Computed values

When AgAuSc2O4 (space group P-6m2) is calculated with HSE, the calculated smallest direct band-gap energy Eg,dir is 3.04 eV, the calculated band gap with SOC is 2.51 eV, the ρ_calc is 6.88 g/cm^3 and the decomposition energy (negative if stable) is 9 meV/atom.